When Sc8P3Se4 (space group C2/m, monoclinic) is calculated with r²SCAN, the lightness (L*) is 60, the color coordinate a* is -1, the CIELAB b* is -2 and the CIE 1976 a,b chroma is 2. When MoNiAu2 intermetallic (space group P4mm, tetragonal) is calculated with r²SCAN, the lightness (L*) is 82, the color coordinate a* is 3, the CIELAB b* is 3 and the CIE 1976 a,b chroma is 4. We ran r²SCAN on Pd4In (space group C2/m) and found that its lightness (L*) is 82, its color coordinate a* is 1, its CIELAB b* is 7 and its CIE 1976 a,b chroma is 7. When stannite-type Cu2HgSnTe4 is calculated with r2SCAN+rVV10, the lightness (L*) is 65, the color coordinate a* is 1, the CIELAB b* is -2 and the CIE 1976 a,b chroma is 2. We ran r²SCAN on La3ScSi2 (lanthanum scandium silicide) (space group Immm, orthorhombic) and found that its lightness (L*) is 75, its color coordinate a* is 3, its CIELAB b* is 3 and its CIE 1976 a,b chroma is 4. When Pd5PbSb (palladium lead antimonide) (space group P4/mmm, tetragonal) is calculated with r²SCAN, the lightness (L*) is 84, the color coordinate a* is 0.00, the CIELAB b* is 9 and the CIE 1976 a,b chroma is 9. We ran r²SCAN on InGa5Sn intermetallic (space group P4/mmm, tetragonal) and found that its lightness (L*) is 95, its color coordinate a* is 0.00, its CIELAB b* is 0.00 and its CIE 1976 a,b chroma is 1. When Hf4Bi2SbP (space group P-3m1) is calculated with r²SCAN, the lightness (L*) is 74, the color coordinate a* is -1, the CIELAB b* is -1 and the CIE 1976 a,b chroma is 1. We ran r2SCAN+U on Sr3CoMn2O9 (strontium cobalt manganese oxide) (space group C2/m, monoclinic) and found that its lightness (L*) is 67, its color coordinate a* is -4, its CIELAB b* is 10 and its CIE 1976 a,b chroma is 11. When Ca3LaTe4 (calcium lanthanum telluride) (space group Cmmm, orthorhombic) is calculated with r2SCAN+rVV10, the lightness (L*) is 49, the color coordinate a* is -1, the CIELAB b* is -11 and the CIE 1976 a,b chroma is 11. When MgTiIrPt intermetallic (space group F-43m, cubic) is calculated with r²SCAN, the lightness (L*) is 74, the color coordinate a* is 4, the CIELAB b* is -1 and the CIE 1976 a,b chroma is 4. We ran r2SCAN+rVV10 on Ba7Bi2AsO2 (space group I4/mmm, tetragonal) and found that its lightness (L*) is 63, its color coordinate a* is -4, its CIELAB b* is -1 and its CIE 1976 a,b chroma is 4.